crystal & space group & system & method & remark & result \\
\hline
triclinic CuLiMgSSiTe$_{3}$ & P1 & - & PBEsol & - & mass density 4.348 g/cm^3; average distance from each atom to its closest neighbor 2.387 Å; length of lattice vector a 5.977 Å; lattice parameter b 5.992 Å; lattice constant c 7.037 Å; average bond length from Cu to its 4 closest atoms 2.487 Å \\
monoclinic AsIn$_{4}$N$_{3}$ & Cm & - & r²SCAN & - & length of lattice vector a 13.78 Å; lattice parameter b 3.705 Å; lattice constant c 6.462 Å \\
TaCo6Al5 & Cmmm & - & MACE-MPA-0 (machine-learned potential) & - & Voigt–Reuss–Hill shear modulus 95.86 GPa; polycrystalline Young's modulus (Hill) 248.6 GPa; ν (Hill average) 0.297; speed of sound (longitudinal, polycrystalline) 6.583 km/s; v$_{t}$ (polycrystal) 3.539 km/s; Debye temperature from elastic constants 512.4 K \\
monoclinic Co$_{2}$GaOs$_{2}$ & Cm & - & r²SCAN & - & E$_{f}$ 0.19 eV per atom \\
hexagonal Mn$_{3}$Sn & P6$_{3}$/mmc & - & PBEsol+SOC & - & net spin moment 1.24 μB per atom \\
hexagonal TaZn$_{3}$ & P$\bar{6}$m2 & - & PBEsol & - & volume per atom 15.2 A^3/atom \\
ZrV2Ru3 & P4/mmm & (110) surface, 8.4 Å film & mBEEF & - & N(E) within ~0.2 eV of E$_{F}$ 1.022 states/eV per atom \\
NiCu2Al & R3m & (11-20) surface, 3.9 Å film & HISS & - & N(E) within ~0.2 eV of E$_{F}$ 0.354 states/eV per atom \\
Ga7AlSe5S3 & P3m1 & neutral Se vacancy (site 1 of 5), 48-atom cell, from the pure elements & rVV10 & - & E$_{f}$ 3.13 eV \\
cubic cesium tetrahydroborate(0 0 1) surface & F$\bar{4}$3m & slab thickness = 3.6 Å & HSE06+BSE & - & binding energy E$_{b}$ of the lowest-energy direct exciton 2.490 eV; energy of the first bright exciton 3.779 eV \\
SrCu2Al3 & Cmcm & neutral Al vacancy (7-fold site), 24-atom cell & PBEsol & - & N(E) within ~0.4 eV of E$_{F}$ 0.330 states/eV per atom \\
tetragonal Ag$_{2}$BaY & P4/mmm & - & LDA & - & N(E) within ~0.2 eV of E$_{F}$ 0.887 states/eV per atom; average v$_{F}$ 4.024 10⁵ m/s \\
cubic Au$_{3}$Se$_{4}$V & P$\bar{4}$3m & - & r²SCAN & - & direction-averaged hole mass m$_{h}$ (harmonic mean) 0.398 m0 \\
La6SnSb & P4/mmm & neutral Sb vacancy, 32-atom cell, from the pure elements & r²SCAN+SOC & doubtful: it includes the strain energy of another functional's geometry & E$_{f}$ 4.37 eV \\
silicon(IV) sulfide & - & point defect $\mathrm{Ga_{Si}}$ in a sheet, 6.25% Ga doping & PBEsol & - & calculated largest gap near E$_{F}$ 1.141 eV; calculated HOMO-LUMO gap 0.000 eV \\
MgZnSi2P4 & I-4 & Ga substituting for Zn, 1 in 5 & r²SCAN & - & length of lattice vector a 5.532 Å; lattice constant c 10.40 Å; average of the 4 shortest interatomic distances from the doping site 2.405 Å; volume change per atom -0.082 % \\
triclinic Ge$_{2}$Mg$_{3}$Y$_{2}$ & P$\bar{1}$ & - & r²SCAN & - & length of lattice vector a 4.253 Å; lattice parameter b 5.717 Å; lattice constant c 7.084 Å; mass density 4.151 g/cm^3; average distance from each atom to its closest neighbor 2.777 Å; mean nearest-neighbour distance of Ge 2.562 Å \\
trigonal Ba$_{5}$NbO$_{15}$Ta$_{3}$ & P3m1 & - & MACE-MPA-0 (machine-learned potential) & - & E$_{f}$ -3.13 eV per atom \\
rhombohedral AuMn$_{2}$N(11$\bar{2}$0) surface & R$\bar{3}$m & slab thickness = 5.7 Å & PBEsol & - & surface energy σ 1.87 J/m2 \\
Ti2Co7 & Fmmm & (001) surface, 17.4 Å film & r²SCAN & doubtful & net spin moment 1.05 μB per atom \\
rhombohedral IrO$_{12}$RuSr$_{8}$ & R$\bar{3}$ & - & SevenNet-l3i5 (machine-learned potential) & - & Voigt–Reuss–Hill shear modulus 42.55 GPa; polycrystalline Young's modulus (Hill) 110.6 GPa; frequency of the highest optical mode at Γ in the computed cell 539.2 cm^-1; energy relative to the composition-weighted average of Sr$_{4}$IrO$_{6}$ and Sr$_{4}$RuO$_{6}$ in their R$\bar{3}$c forms -0.094 meV/atom; ν (Hill average) 0.299; speed of sound (longitudinal, polycrystalline) 5.025 km/s \\
monoclinic ordered Zr$_{0.25}$Ti$_{1.75}$C & Pm & neutral point defect $\mathrm{V_{Ti}}$ (site 5 of 5), vs. pure elements, 36 atoms/cell & SOGGA & doubtful: it includes the strain energy of another functional's geometry & E$_{f}$ 5.01 eV \\
monoclinic Br$_{2}$ClInSr & P2$_{1}$/m & - & HSE06 & - & calculated minimum direct energy gap 3.767 eV \\
monoclinic AlGa$_{4}$In(1 0 0) surface & C2/m & slab thickness = 6.8 Å & PET-OMAD-S (machine-learned potential) & - & surface energy σ 0.49 J/m2 \\